With DFT (PBEsol), we obtain for Fe_Rh (next to 3 Pt, 6 Rh and 3 Ru) in Ru7Rh2Pt5 [P3m1, #156] (x_Fe = 25%) (remark: doubtful) a net spin magnetic moment per cell of 2.068 Bohr magnetons.
Calculations on P_Se (site 3 of 7) in Ga5Al3Se7S [P3m1, #156] (x_P = 14.3%) with rVV10 (remark: doubtful) yield a net spin magnetic moment per cell of 0.225 Bohr magnetons and a maximum local spin moment of 0.078 Bohr magnetons.
Calculations on Mg_Ag in FrAg2CuSe2 [C2/m, #12] (1 of 8 replaced) with r2SCAN meta-GGA (remark: doubtful: the moment doesn't fit the electron count, so bands are partly filled on this k-mesh) yield a net spin magnetic moment per cell of 0.890 Bohr magnetons and a maximum local spin moment of 0.096 Bohr magnetons.
With r2SCAN meta-GGA, we obtain for Ta substituting for Po in Cs2PoI6 [Fm-3m] (1 in 4) a net spin magnetic moment per cell of 0.980 Bohr magnetons and a maximum local spin moment of 0.756 Bohr magnetons.
Calculations on Ge_P in epsilon-VPO5 [Cc, #9] (1 of 4 replaced) with DFT (PBEsol) yield a net spin magnetic moment per cell of 1 Bohr magnetons and a maximum local spin moment of 0.092 Bohr magnetons.
With r2SCAN+rVV10, we obtain for S_Br in Tl2ZrCl4Br2 [C2/m, #12] (1 of 8 replaced) a net spin magnetic moment per cell of 1 Bohr magnetons and a maximum local spin moment of 0.594 Bohr magnetons.
With optB86b-vdW, we obtain for Ag_Zr in SrZrO3 [Pnma, #62] (1 of 8 replaced) (remark: doubtful) a net spin magnetic moment per cell of 0.031 Bohr magnetons and a maximum local spin moment of 0.010 Bohr magnetons.
With r2SCAN+rVV10, we obtain for Au_Ni in rock-salt NiO (x_Au = 12.5%) (remark: not the ground state) a net spin magnetic moment per cell of 13 Bohr magnetons and a maximum local spin moment of 1.703 Bohr magnetons.
With DFT (PBEsol), we obtain for Ag_Zn (site 1 of 3) in Mg2Zn5O7 [C2/m, #12] (1 of 15 replaced) a net spin magnetic moment per cell of 1 Bohr magnetons and a maximum local spin moment of 0.358 Bohr magnetons.
With r2SCAN meta-GGA, we obtain for W substituting for Ta in GaTaO4 [I41md] (1 in 8) a net spin magnetic moment per cell of 1 Bohr magnetons.
Calculations on Al_Si (site 2 of 2) in ordered Sn1.5Si1.5N4 [C2, #5] (1 of 6 replaced) with BEEF-vdW yield a net spin magnetic moment per cell of 0.999 Bohr magnetons and a maximum local spin moment of 0.117 Bohr magnetons.
Calculations on As_Se in AgIn5S4Se4 [P-42m, #111] (1 of 8 replaced) with r2SCAN meta-GGA (remark: doubtful: the k-mesh, or the interpolation on it, may be too coarse) yield a net spin magnetic moment per cell of 0.332 Bohr magnetons and a maximum local spin moment of 0.085 Bohr magnetons.
Calculations on La_Sr (10-fold site) in Sr3SiO5 [I4/mcm, #140] (1 of 12 replaced) with r2SCAN meta-GGA (remark: doubtful) yield a net spin magnetic moment per cell of 0.904 Bohr magnetons.
Calculations on Sb substituting for Ni in 2H-BaNiO3 [P63/mmc] (1 in 12) with r2SCAN+rVV10 yield a net spin magnetic moment per cell of 1 Bohr magnetons and a maximum local spin moment of 0.475 Bohr magnetons.
With DFT (PBEsol), we obtain for neutral Va_Cs in CsH6AsC2Se2 [C2/c, #15] (48 atoms per supercell) a net spin magnetic moment per cell of 0.997 Bohr magnetons and a maximum local spin moment of 0.097 Bohr magnetons.
Calculations on Ga_Hg in AgHg2AlTe4 [I-42m, #121] (1 of 8 replaced) with HSE06 hybrid DFT (remark: doubtful) yield a net spin magnetic moment per cell of 1 Bohr magnetons.
With optPBE-vdW, we obtain for neutral Va_Cd in CuCdAlS3 [Cm, #8] (36 atoms per supercell) (remark: doubtful: the moment doesn't fit the electron count, so bands are partly filled on this k-mesh) a net spin magnetic moment per cell of 0.809 Bohr magnetons and a maximum local spin moment of 0.075 Bohr magnetons.
Calculations on Ga_Sn in a sheet of InSnTe (1 of 8 replaced) with TPSS (remark: doubtful) yield a net spin magnetic moment per cell of 0.420 Bohr magnetons and a maximum local spin moment of 0.053 Bohr magnetons.
With DFT (PBEsol), we obtain for Br_O in LiNbO3-type MgTiO3 (1 of 24 replaced) a net spin magnetic moment per cell of 1 Bohr magnetons and a maximum local spin moment of 0.248 Bohr magnetons.
With HSE06 hybrid DFT, we obtain for Hg_Ag (3-fold site) in Ca2RuAg3O6 [C2/m, #12] (1 of 9 replaced) (remark: not the ground state) a net spin magnetic moment per cell of 8 Bohr magnetons and a maximum local spin moment of 2.171 Bohr magnetons.
With optB86b-vdW, we obtain for a neutral Ge vacancy (next to 1 C) in Ge4Si3C3 [Cm] (30-atom cell) (remark: doubtful) a net spin magnetic moment per cell of 0.488 Bohr magnetons and a maximum local spin moment of 0.134 Bohr magnetons.
Calculations on Se_Br (site 1 of 2) in Na2CaGeBr6 [R3, #146] (1 of 18 replaced) with mBEEF yield a net spin magnetic moment per cell of 1 Bohr magnetons and a maximum local spin moment of 0.248 Bohr magnetons.
Calculations on Ba_K in KCuS [P63/mmc, #194] (1 of 8 replaced) with PBEsol+D3(BJ) (remark: doubtful) yield a net spin magnetic moment per cell of 0.000 Bohr magnetons and a maximum local spin moment of 0.000 Bohr magnetons.
Calculations on neutral O_i in PbPoMnO6 [P312, #149] (27 atoms per supercell) with DFT (PBEsol) (remark: doubtful: it relaxed to a cell whose proportions differ from the given one's by over 8%) yield a net spin magnetic moment per cell of 3.147 Bohr magnetons and a maximum local spin moment of 1.349 Bohr magnetons.